crystal, symmetry, theory, V/N [Å³ per atom]
BaTaO3, Pm-3m, PBEsol, 13.6
antiperovskite Fe3PdN, -, r2SCAN, 11.4